Computed values

crystal, symmetry, method, volume [Å³/atom]
GaMgCuTe₃, #8, r²SCAN+rVV10, 29.0
ZnCu₂, #164, DFT (r2SCAN), 12.2
Zr2NiAs2, P63/mmc, r²SCAN+rVV10, 17.4
Ta₂Sr₄O₉, #165, r²SCAN+rVV10, 15.1